First-principles data

## ordered In0.6Ga0.2Al0.2N [R3m], (10-10) in-plane biaxial strain of -1.5%
DFT (r2SCAN) results
strain energy: 5.764 meV per atom
direction-averaged in-plane stress σ_ip (positive for tension): -4.541 GPa

## ordered Sn0.1Ge0.3Si0.6 [R3m], (0001) in-plane biaxial strain of +1.2%
DFT (r2SCAN) results
strain energy: 3.765 meV per atom
direction-averaged in-plane stress σ_ip (positive for tension): 2.214 GPa

## Ti6O [P-31m], +2.4% strain applied along the [0001] axis
PET-OMat-S (machine-learned potential) results
strain energy: 4.951 meV per atom
uniaxial normal stress (compression negative): 4.321 GPa

## rhombohedral WS2, ε = +3.6% along [11-20], all other strain components zero
r²SCAN+D3(BJ) results
strain energy: 16.91 meV per atom
uniaxial normal stress (compression negative): 8.139 GPa

## ordered Na0.5K0.5In0.5Ga0.5F3 [F-43m], +4.5% shear, axes [001] and [110]
r²SCAN+D3(BJ)-ATM results
strain energy: 1.348 meV per atom
shear stress component: 0.712 GPa

## CaO2 [Immm], (100) in-plane biaxial strain of -0.75%
DFT (LDA) results
strain energy: 0.758 meV per atom
direction-averaged in-plane stress σ_ip (positive for tension): -1.358 GPa

## Al2O3 [R3m], biaxially strained by +2.4% in the (10-10) plane, cell otherwise fixed
PET-MAD-S 1.6+D3(BJ) (machine-learned potential) results
strain energy: 15.35 meV per atom
direction-averaged in-plane stress σ_ip (positive for tension): 10.86 GPa

## ordered LiCl0.5I0.5 [I-42d], (001) in-plane biaxial strain of +1.5%
DFT (r2SCAN) results
strain energy: 0.674 meV per atom
direction-averaged in-plane stress σ_ip (positive for tension): 0.266 GPa

## Al3AsSb2 [I-4m2], -3% strain applied along the [001] axis
r²SCAN+rVV10 results
strain energy: 4.685 meV per atom
uniaxial normal stress (compression negative): -1.778 GPa

## tetragonal SiS2 [I-42d], -1.6% biaxial strain in the (110) plane
DFT (r2SCAN) results
strain energy: 2.417 meV per atom
direction-averaged in-plane stress σ_ip (positive for tension): -1.034 GPa

## SrCu2O2 [I41/amd], -1.6% uniaxial strain along [110]
DFT (LDA) results
strain energy: 0.737 meV per atom
uniaxial normal stress (compression negative): -1.073 GPa

## SnSrO3 [Cmcm], -1.6% strain applied along the [100] axis
CHGNet 0.3.0+D3(BJ) (machine-learned potential) results
strain energy: 2.253 meV per atom
uniaxial normal stress (compression negative): -3.491 GPa

## ZnCd5SeS3Te2 [Cm], (010) in-plane biaxial strain of -2%
DFT-PBEsol results
strain energy: 5.119 meV per atom
direction-averaged in-plane stress σ_ip (positive for tension): -1.466 GPa

## ZrS2Br2 [C2/m], (001) in-plane biaxial strain of -1%
DFT (LDA) results
strain energy: 1.420 meV per atom
direction-averaged in-plane stress σ_ip (positive for tension): -0.952 GPa

## 3R-MoTe2, biaxially strained by +3% in the (0001) plane, cell otherwise fixed
rev-vdW-DF2 results
strain energy: 20.72 meV per atom
direction-averaged in-plane stress σ_ip (positive for tension): 4.138 GPa

## ordered Ga0.75Al0.25As0.5Sb0.5 [Pmm2], (100) in-plane biaxial strain of +1.6%
DFT (r2SCAN) results
strain energy: 5.485 meV per atom
direction-averaged in-plane stress σ_ip (positive for tension): 2.085 GPa